First-principles data

When Nb16O (space group #123) (spin-unpolarized) is calculated with r²SCAN, the theoretical density is 8.41 g/cm³, the crystal binding energy relative to isolated atoms is 6.46 eV/atom and the density of states at the Fermi level is 1.135 per eV per atom.
We ran r²SCAN on Sr2Ca(PO4)2 (space group #166) and found that its theoretical density is 4.18 g/cm³, its formation energy with respect to competing phases is 14 meV per atom and its crystal binding energy relative to isolated atoms is 5.83 eV/atom.
We ran r2SCAN+rVV10 on Mg2In6Sn (space group #69) and found that its theoretical density is 6.47 g/cm³, its crystal binding energy relative to isolated atoms is 2.59 eV/atom and its density of states at the Fermi level is 0.412 per eV per atom.
When Sr3Ir (space group #162) is calculated with r2SCAN+rVV10, the theoretical density is 4.47 g/cm³, the formation energy with respect to competing phases is 103 meV per atom, the crystal binding energy relative to isolated atoms is 3.43 eV/atom and the density of states at the Fermi level is 0.51 per eV per atom.
When TbTiPH (space group P4/nmm) is calculated with r²SCAN, the theoretical density is 6.58 g/cm³ and the density of states at the Fermi level is 0.347 per eV per atom.
We ran r²SCAN on CdGa4Bi4S (space group #160) and found that its theoretical density is 6.80 g/cm³, its formation energy with respect to competing phases is 19 meV per atom, its crystal binding energy relative to isolated atoms is 2.61 eV/atom and its density of states at the Fermi level is 0.02 per eV per atom.
When MgIn7Nb8F48 (space group #148) is calculated with GGA-PBEsol, the theoretical density is 3.09 g/cm³, the formation energy with respect to competing phases is 18 meV per atom and the density of states at the Fermi level is 0.38 per eV per atom.
When Ba2Sr6Ni (space group Fm-3m) is calculated with GGA-PBEsol, the theoretical density is 3.30 g/cm³, the formation energy with respect to competing phases is 4 meV per atom and the density of states at the Fermi level is 0.64 per eV per atom.
We ran r2SCAN+rVV10 on Na5PS4F2 (space group #38) and found that its theoretical density is 2.22 g/cm³, its formation energy with respect to competing phases is 47 meV per atom and its crystal binding energy relative to isolated atoms is 3.59 eV/atom.
We ran r2SCAN+rVV10 on Sn2Te3 (space group #166) and found that its theoretical density is 6.47 g/cm³, its formation energy with respect to competing phases is -1 meV per atom, its crystal binding energy relative to isolated atoms is 3.09 eV/atom and its density of states at the Fermi level is 0.45 per eV per atom.
When ZrTaN (space group P4/nmm) is calculated with r2SCAN+rVV10, the theoretical density is 11.03 g/cm³, the formation energy with respect to competing phases is 36 meV per atom, the crystal binding energy relative to isolated atoms is 7.70 eV/atom and the density of states at the Fermi level is 0.47 per eV per atom.
When Sr2CeTi2O7 (space group #139) is calculated with r2SCAN+rVV10, the theoretical density is 5.64 g/cm³, the formation energy with respect to competing phases is 16 meV per atom, the crystal binding energy relative to isolated atoms is 6.63 eV/atom and the density of states at the Fermi level is 0.50 per eV per atom.
We ran r²SCAN on B20 PtAl and found that its theoretical density is 12.70 g/cm³, its formation energy with respect to competing phases is -82 meV per atom, its crystal binding energy relative to isolated atoms is 5.75 eV/atom and its density of states at the Fermi level is 0.14 per eV per atom. In the lab, it shows a density of 12.8 g/cm³ (X-ray).
When ScCuGe (space group #62) is calculated with r²SCAN, the theoretical density is 6.18 g/cm³, the formation energy with respect to competing phases is 14 meV per atom, the crystal binding energy relative to isolated atoms is 4.63 eV/atom and the density of states at the Fermi level is 0.20 per eV per atom.
We ran GGA-PBEsol on Sc6AsSe5 (space group #12) and found that its theoretical density is 5.19 g/cm³, its formation energy with respect to competing phases is 18 meV per atom and its density of states at the Fermi level is 0.52 per eV per atom.
We ran r2SCAN+rVV10 on CsNdCdTe3 (space group #63) and found that its theoretical density is 5.56 g/cm³ and its formation energy with respect to competing phases is -22 meV per atom. Experiment gives CsNdCdTe3 (Cmcm) a density of 5.596 g/cm³ (orthorhombic, calculated from X-ray cell).